Simulation summary

We ran r2SCAN meta-GGA on the (100) surface of La2PtGa (P2_1/m, #11) (d_slab = 11.4 Å) and found that its ⟨dNN⟩ is 2.918 Å, its slab thickness between the outermost nuclei is 9.477 Å and its minimum nearest-neighbour distance is 2.765 Å.
We ran rVV10 on a sheet of V2Sn2S3Se5 (Cm) (1 layer) and found that its ⟨dNN⟩ is 2.536 Å, its vertical height h between the lowest and highest atoms is 3.384 Å, its lattice parameter a is 3.556 Å and its cell length b is 12.72 Å.
When the (110) surface of V9Mo2 (C2/m, #12) (d_slab = 4.0 Å) is calculated with r2SCAN meta-GGA, the ⟨dNN⟩ is 2.310 Å, the slab thickness between the outermost nuclei is 2.886 Å and the minimum nearest-neighbour distance is 2.229 Å.
We ran r2SCAN meta-GGA on the (010) surface of ScHfGe4 (Amm2, #38) (d_slab = 3.8 Å) and found that its ⟨dNN⟩ is 2.558 Å, its slab thickness between the outermost nuclei is 5.399 Å and its minimum nearest-neighbour distance is 2.444 Å.
When the (11-20) surface of NaLaSe2 (R-3m, #166) (d_slab = 13.0 Å) is calculated with HSE06 hybrid DFT, the ⟨dNN⟩ is 2.926 Å, the slab thickness between the outermost nuclei is 10.91 Å and the minimum nearest-neighbour distance is 2.869 Å.
When the (11-20) surface of TiMo2RuN4 (P-3m1, #164) (d_slab = 4.3 Å) is calculated with r2SCAN meta-GGA, the ⟨dNN⟩ is 1.972 Å, the slab thickness between the outermost nuclei is 2.837 Å and the minimum nearest-neighbour distance is 1.924 Å.
We ran r2SCAN meta-GGA on the (110) surface of HfCu2In (Fm-3m) (6.7 Å film) and found that its ⟨dNN⟩ is 2.718 Å, its slab thickness between the outermost nuclei is 4.830 Å and its minimum nearest-neighbour distance is 2.692 Å.
When the (010) surface of ZrNbNiP (P2_1/m, #11) (d_slab = 8.9 Å) is calculated with r2SCAN meta-GGA, the ⟨dNN⟩ is 2.403 Å, the slab thickness between the outermost nuclei is 7.283 Å and the minimum nearest-neighbour distance is 2.214 Å.
When the (100) surface of Fe8Pt (I4/mmm, #139) (d_slab = 8.6 Å) is calculated with DFT (PBEsol), the ⟨dNN⟩ is 2.409 Å, the slab thickness between the outermost nuclei is 7.079 Å and the minimum nearest-neighbour distance is 2.354 Å.
When the (101) surface of ZrV2Ga4 (I4/mmm) (4.0 Å film) is calculated with r2SCAN meta-GGA, the ⟨dNN⟩ is 2.495 Å, the slab thickness between the outermost nuclei is 2.430 Å and the minimum nearest-neighbour distance is 2.158 Å.
We ran DFT (PBEsol) on a (11-20) film of AuSnAs (about 8 Å thick (on the ordered crystal's own axes), with Ag for the outermost Au) and found that its ⟨dNN⟩ is 2.656 Å, its vertical height h between the lowest and highest atoms is 5.745 Å and its distance from a substituent to the closest unsubstituted atom of the slab is 2.630 Å.
We ran DFT (PBEsol) on the (100) surface of Th2NSbO (I-4m2, #119) (d_slab = 8.0 Å) and found that its ⟨dNN⟩ is 2.438 Å, its slab thickness between the outermost nuclei is 6.164 Å and its minimum nearest-neighbour distance is 2.158 Å.
When the (100) surface of Nb5Bi (Cmmm, #65) (d_slab = 9.2 Å) is calculated with r2SCAN meta-GGA, the ⟨dNN⟩ is 2.827 Å, the slab thickness between the outermost nuclei is 7.540 Å and the minimum nearest-neighbour distance is 2.762 Å.
We ran r2SCAN meta-GGA on the (10-10) surface of Ca2Pd6Ge3 (P-62m) (12.6 Å film) and found that its ⟨dNN⟩ is 2.542 Å, its slab thickness between the outermost nuclei is 11.33 Å and its minimum nearest-neighbour distance is 2.420 Å.
We ran DFT (PBEsol) on a (100) slab of V3Mo (≈9-Å-thick layer, film plane {100} in the underlying cubic frame, outermost V exchanged for Ta) and found that its ⟨dNN⟩ is 2.545 Å, its vertical height h between the lowest and highest atoms is 7.709 Å and its distance from a substituent to the closest unsubstituted atom of the slab is 2.509 Å.
When a two-dimensional (2D) nanosheet of W2S3Se (Cm, #8) (number of layers: 1) is calculated with rev-vdW-DF2, the ⟨dNN⟩ is 2.434 Å, the vertical height h between the lowest and highest atoms is 3.312 Å, the lattice parameter a is 3.201 Å and the cell length b is 5.538 Å.